Task: estimate the rev-vdW-DF2 result for CHOH on acac-precovered Rh(111) (1.9 acac/nm²) (1.57 nm² cell, acac: acetylacetonate).
Answer: shortest C–Rh bond length between adsorbate and surface 2.01 Å, shortest O–Rh bond length between adsorbate and surface 2.26 Å, r(C–H) within the adsorbate 1.11 Å, r(C–O) within the adsorbate 1.42 Å and r(O–H) within the adsorbate 1.04 Å